DFT results

| Compound | Case | Theory | Remark | Result |
|---|---|---|---|---|
| dissociation of adsorbed Pt(PF3) into adsorbed Pt and PF3 on the Si-terminated (011) surface of PtSi (lattice parameters b < a < c) | - | harmonic transition-state theory on rev-vdW-DF2 | this method missed its lab check on barriers | log10 of the forward rate constant in s⁻¹ (200 °C) -2.6; log10 of the forward rate constant in s⁻¹ (300 °C) 0.3; log10 of the forward rate constant in s⁻¹ (400 °C) 2.3; log10 of the backward rate constant in s⁻¹ (300 °C, per site at unit coverages) 12.9 |
| the reaction cyclo[CCH(O)CHCHCHCH]* + O* → cyclo[CCCH(O)CHCHCH]* + OH* on Ru(10-11) | - | harmonic transition-state theory on rev-vdW-DF2 | this method missed its lab check on barriers | log10 of the forward rate constant in s⁻¹ (200 °C, per site at unit coverages) -2.6; log10 of the forward rate constant in s⁻¹ (300 °C, per site at unit coverages) 0.2; log10 of the forward rate constant in s⁻¹ (400 °C, per site at unit coverages) 2.1; log10 of the backward rate constant in s⁻¹ (300 °C, per site at unit coverages) 4.5 |
| formation of MoO(NH)(OH)* and H* from MoO(NH2)(OH)* on the Mo/N-terminated β-Mo2N(001) slab | - | harmonic transition-state theory on optB88-vdW//rev-vdW-DF2 | the same calculation in rev-vdW-DF2 missed its lab check on barriers; the program warned about an electronic state | log10 of the forward rate constant in s⁻¹ (200 °C) 0.0; log10 of the forward rate constant in s⁻¹ (300 °C) 2.4; log10 of the forward rate constant in s⁻¹ (400 °C) 4.1; log10 of the backward rate constant in s⁻¹ (300 °C, per site at unit coverages) 1.0 |
| decomposition of surface-bound CH3C(CH3)OH to surface-bound CH3C(CH3)O and hydrogen adatom on Ir(111) | - | harmonic transition-state theory on RPBE//rev-vdW-DF2 | - | log10 of the forward rate constant in s⁻¹ (200 °C) 6.4; log10 of the forward rate constant in s⁻¹ (300 °C) 7.6; log10 of the forward rate constant in s⁻¹ (400 °C) 8.3; log10 of the backward rate constant in s⁻¹ (300 °C, per site at unit coverages) 6.8 |
| dissociation of adsorbed SiF3N(CH3)2 into SiF2N(CH3)2* and F* on Si-terminated C54 TiSi2(111) | - | harmonic transition-state theory on RPBE//rev-vdW-DF2 | the saddle is mainly another motion than the bond's breaking; the reactant is unbound in this method, so this means little | log10 of the forward rate constant in s⁻¹ (200 °C) -0.4; log10 of the forward rate constant in s⁻¹ (300 °C) 1.6; log10 of the forward rate constant in s⁻¹ (400 °C) 3.0 |
| decomposition of surface-bound NH3 to surface-bound NH2 and hydrogen adatom on Mo(110) | - | harmonic transition-state theory on RPBE//rev-vdW-DF2 | - | log10 of the forward rate constant in s⁻¹ (200 °C) 4.1; log10 of the forward rate constant in s⁻¹ (300 °C) 5.5; log10 of the forward rate constant in s⁻¹ (400 °C) 6.5; log10 of the backward rate constant in s⁻¹ (300 °C, per site at unit coverages) -0.4; log10 of the reaction probability per collision from the gas (300 °C) -4.7 |
| reaction Ta(N(CH3)2)2* → Ta(CH3NCH2)(N(CH3)2)* + H* on Al-terminated Al3Ta(110) | - | harmonic transition-state theory on rev-vdW-DF2 | this method missed its lab check on barriers; the barrier may be too low, as DFT didn't follow the whole path | log10 of the forward rate constant in s⁻¹ (200 °C) 10.6; log10 of the forward rate constant in s⁻¹ (300 °C) 10.9; log10 of the forward rate constant in s⁻¹ (400 °C) 11.1; log10 of the backward rate constant in s⁻¹ (300 °C, per site at unit coverages) 10.0 |
| reaction W((CH3)3CN)* → W(CH3C(CH2)(CH3)N)* + H* on Si-terminated tetragonal WSi2(112) | - | harmonic transition-state theory on r2SCAN+rVV10//rev-vdW-DF2 | the same calculation in rev-vdW-DF2 missed its lab check on barriers | log10 of the forward rate constant in s⁻¹ (200 °C) -6.5; log10 of the forward rate constant in s⁻¹ (300 °C) -3.3; log10 of the forward rate constant in s⁻¹ (400 °C) -1.0; log10 of the backward rate constant in s⁻¹ (300 °C, per site at unit coverages) -4.9 |
| surface decomposition of MoO2Br* to MoOBr* + O* on the Si termination of tetragonal-phase MoSi2(112) | - | harmonic transition-state theory on r2SCAN+rVV10//rev-vdW-DF2 | the same calculation in rev-vdW-DF2 missed its lab check on barriers; the surface itself rearranges | log10 of the forward rate constant in s⁻¹ (200 °C) 1.7; log10 of the forward rate constant in s⁻¹ (300 °C) 3.6; log10 of the forward rate constant in s⁻¹ (400 °C) 5.0 |
| the reaction hfac* + O* → CF3C(O)CC(CF3)O* + OH* on Rh(111) | hfac: hexafluoroacetylacetonate | harmonic transition-state theory on r2SCAN+rVV10//rev-vdW-DF2 | the same calculation in rev-vdW-DF2 missed its lab check on barriers; the slab's lower magnetic state isn't used | log10 of the forward rate constant in s⁻¹ (200 °C, per site at unit coverages) -2.6; log10 of the forward rate constant in s⁻¹ (300 °C, per site at unit coverages) 0.3; log10 of the forward rate constant in s⁻¹ (400 °C, per site at unit coverages) 2.3; log10 of the backward rate constant in s⁻¹ (300 °C, per site at unit coverages) 3.9 |
| the reaction AlCpCl2* → AlCpCl* + Cl* on Al-terminated RuAl(100) | - | harmonic transition-state theory on RPBE//rev-vdW-DF2 | - | log10 of the forward rate constant in s⁻¹ (200 °C) 8.7; log10 of the forward rate constant in s⁻¹ (300 °C) 9.4; log10 of the forward rate constant in s⁻¹ (400 °C) 9.9; log10 of the backward rate constant in s⁻¹ (300 °C, per site at unit coverages) 10.8; log10 of the reaction probability per collision from the gas (300 °C) 0.0 |
| surface reaction CuH(ads) → Cu(ads) + H(ads) on Al-terminated θ-CuAl2(001) | - | harmonic transition-state theory on optB88-vdW//rev-vdW-DF2 | the same calculation in rev-vdW-DF2 missed its lab check on barriers; the surface itself rearranges | log10 of the forward rate constant in s⁻¹ (200 °C) 9.7; log10 of the forward rate constant in s⁻¹ (300 °C) 10.4; log10 of the forward rate constant in s⁻¹ (400 °C) 10.8 |
| H loss from cyclic CH2CH2CH2CH2CH2CH2* to cyclic CH2CH2CH2CH2CH2CH* and adsorbed H on Si-terminated Mo5Si3(110) | - | harmonic transition-state theory on optB88-vdW//rev-vdW-DF2 | the same calculation in rev-vdW-DF2 missed its lab check on barriers; no saddle was found on the path | log10 of the forward rate constant in s⁻¹ (200 °C) 1.7; log10 of the forward rate constant in s⁻¹ (300 °C) 3.6; log10 of the forward rate constant in s⁻¹ (400 °C) 5.0; log10 of the backward rate constant in s⁻¹ (300 °C, per site at unit coverages) 3.0; log10 of the reaction probability per collision from the gas (300 °C) -6.5 |
| Nb(CH3NCH2)* dissociation to Nb* + CH3NCH2* over Si-terminated NbSi2(10-12) | - | harmonic transition-state theory on rev-vdW-DF2 | this method missed its lab check on barriers; the surface itself rearranges | log10 of the forward rate constant in s⁻¹ (200 °C) -0.4; log10 of the forward rate constant in s⁻¹ (300 °C) 1.7; log10 of the forward rate constant in s⁻¹ (400 °C) 3.2; log10 of the backward rate constant in s⁻¹ (300 °C, per site at unit coverages) 5.5 |
| surface step H2O* + Cl* → HCl* + OH* on the Al/Co-terminated (110) face of CoAl | - | harmonic transition-state theory on r2SCAN+rVV10//rev-vdW-DF2 | the same calculation in rev-vdW-DF2 missed its lab check on barriers; the slab's lower magnetic state isn't used | log10 of the forward rate constant in s⁻¹ (200 °C, per site at unit coverages) 3.2; log10 of the forward rate constant in s⁻¹ (300 °C, per site at unit coverages) 4.9; log10 of the forward rate constant in s⁻¹ (400 °C, per site at unit coverages) 6.0; log10 of the backward rate constant in s⁻¹ (300 °C, per site at unit coverages) 11.2 |
| HCOOH* dissociation into HCO* and OH* on Ni(111) | - | harmonic transition-state theory on rev-vdW-DF2 | this method missed its lab check on barriers | log10 of the forward rate constant in s⁻¹ (200 °C) 4.9; log10 of the forward rate constant in s⁻¹ (300 °C) 6.1; log10 of the forward rate constant in s⁻¹ (400 °C) 7.0; log10 of the backward rate constant in s⁻¹ (300 °C, per site at unit coverages) 4.6; log10 of the reaction probability per collision from the gas (300 °C) -4.7 |
| Ta(NH)Cl4* → TaCl4* + NH* on the N-terminated ε-TaN(10-11) surface | - | harmonic transition-state theory on RPBE//rev-vdW-DF2 | a bond is so stretched that an adsorbate may be little more than its pieces; the barrier may be far too high, as the path may not begin at the reactant's lowest pose | log10 of the forward rate constant in s⁻¹ (200 °C) -0.3; log10 of the forward rate constant in s⁻¹ (300 °C) 1.9; log10 of the forward rate constant in s⁻¹ (400 °C) 3.5 |
| SiCl2I2(ads) → SiCl2I(ads) + I(ads) on Si-terminated IrSi(011) (axes b < a < c) | - | harmonic transition-state theory on r2SCAN+rVV10//rev-vdW-DF2 | the same calculation in rev-vdW-DF2 missed its lab check on barriers; DFT didn't follow the whole path | log10 of the forward rate constant in s⁻¹ (200 °C) 11.0; log10 of the forward rate constant in s⁻¹ (300 °C) 11.3; log10 of the forward rate constant in s⁻¹ (400 °C) 11.5; log10 of the backward rate constant in s⁻¹ (300 °C, per site at unit coverages) -6.1; log10 of the reaction probability per collision from the gas (300 °C) 0.0 |
| reaction Ti(N(CH3)2)2(CH3)Cl* + H* → Ti(N(CH3)2)2Cl* + CH4* on Al-terminated γ-TiAl(110) | - | harmonic transition-state theory on rev-vdW-DF2 | this method missed its lab check on barriers | log10 of the forward rate constant in s⁻¹ (200 °C, per site at unit coverages) -0.1; log10 of the forward rate constant in s⁻¹ (300 °C, per site at unit coverages) 2.3; log10 of the forward rate constant in s⁻¹ (400 °C, per site at unit coverages) 4.0; log10 of the backward rate constant in s⁻¹ (300 °C, per site at unit coverages) -3.0 |
| elementary step SiHN(CH3)2* + * → N(CH3)2* + SiH* on Si-terminated Mo3Si(110) | - | harmonic transition-state theory on rev-vdW-DF2 | this method missed its lab check on barriers | log10 of the forward rate constant in s⁻¹ (200 °C) 8.6; log10 of the forward rate constant in s⁻¹ (300 °C) 9.6; log10 of the forward rate constant in s⁻¹ (400 °C) 10.3; log10 of the backward rate constant in s⁻¹ (300 °C, per site at unit coverages) 10.3 |
| reaction cyclo[CH(SiI3)CHCHCHCH]* → cyclo[CH(SiI2)CHCHCHCH]* + I* on Si-terminated TiSi(210) (axes b < c < a) | - | harmonic transition-state theory on r2SCAN+rVV10//rev-vdW-DF2 | the same calculation in rev-vdW-DF2 missed its lab check on barriers; the saddle is mainly another motion than the bond's breaking | log10 of the forward rate constant in s⁻¹ (200 °C) 11.3; log10 of the forward rate constant in s⁻¹ (300 °C) 11.4; log10 of the forward rate constant in s⁻¹ (400 °C) 11.4; log10 of the backward rate constant in s⁻¹ (300 °C, per site at unit coverages) 0.5; log10 of the reaction probability per collision from the gas (300 °C) 0.0 |
| SiClN(CH3)2(ads) → N(CH3)2(ads) + SiCl(ads) on ZrSi2(021) (Si termination, axis order c < a < b) | - | harmonic transition-state theory on rev-vdW-DF2 | this method missed its lab check on barriers | log10 of the forward rate constant in s⁻¹ (200 °C) 9.5; log10 of the forward rate constant in s⁻¹ (300 °C) 10.2; log10 of the forward rate constant in s⁻¹ (400 °C) 10.6; log10 of the backward rate constant in s⁻¹ (300 °C, per site at unit coverages) 2.7 |
| Ni(CH2CHCH2)(CH2CHCH)* → Ni(CH2CHCH2)* + CH2CHCH* on Ni/Si-terminated NiSi(111) | - | harmonic transition-state theory on optB88-vdW//rev-vdW-DF2 | the same calculation in rev-vdW-DF2 missed its lab check on barriers | log10 of the forward rate constant in s⁻¹ (200 °C) 12.0; log10 of the forward rate constant in s⁻¹ (300 °C) 12.1; log10 of the forward rate constant in s⁻¹ (400 °C) 12.2; log10 of the backward rate constant in s⁻¹ (300 °C, per site at unit coverages) 8.0 |
| elementary step *AlI → *Al + *I on Cu(111) | - | harmonic transition-state theory on RPBE//rev-vdW-DF2 | an earlier saddle may be higher | log10 of the forward rate constant in s⁻¹ (200 °C) 4.9; log10 of the forward rate constant in s⁻¹ (300 °C) 6.3; log10 of the forward rate constant in s⁻¹ (400 °C) 7.3; log10 of the backward rate constant in s⁻¹ (300 °C, per site at unit coverages) 12.2; log10 of the reaction probability per collision from the gas (300 °C) 0.0 |
| the reaction CH3NC(CH2)NCH2* → CH3NCCH2* + CH2N* on Si-terminated MnP-type RhSi(011) (axes b < a < c) | - | harmonic transition-state theory on rev-vdW-DF2 | this method missed its lab check on barriers | log10 of the forward rate constant in s⁻¹ (200 °C) 6.0; log10 of the forward rate constant in s⁻¹ (300 °C) 7.5; log10 of the forward rate constant in s⁻¹ (400 °C) 8.6; log10 of the backward rate constant in s⁻¹ (300 °C, per site at unit coverages) 5.8 |
| decomposition of surface-bound AlF3 to surface-bound AlF2 and fluorine adatom on W(110) | - | harmonic transition-state theory on optB88-vdW//rev-vdW-DF2 | the same calculation in rev-vdW-DF2 missed its lab check on barriers | log10 of the forward rate constant in s⁻¹ (200 °C) 6.2; log10 of the forward rate constant in s⁻¹ (300 °C) 7.3; log10 of the forward rate constant in s⁻¹ (400 °C) 8.1; log10 of the backward rate constant in s⁻¹ (300 °C, per site at unit coverages) 11.2; log10 of the reaction probability per collision from the gas (300 °C) 0.0 |
| TiCl4 + AlI2 → AlClI2 + TiCl3 reaction with all species adsorbed on Al-terminated Al3Ti(110) | - | harmonic transition-state theory on RPBE//rev-vdW-DF2 | the saddle has no imaginary mode on a rigid slab; the program warned about an electronic state | log10 of the forward rate constant in s⁻¹ (200 °C, per site at unit coverages) 7.1; log10 of the forward rate constant in s⁻¹ (300 °C, per site at unit coverages) 8.1; log10 of the forward rate constant in s⁻¹ (400 °C, per site at unit coverages) 8.8; log10 of the backward rate constant in s⁻¹ (300 °C, per site at unit coverages) 9.3 |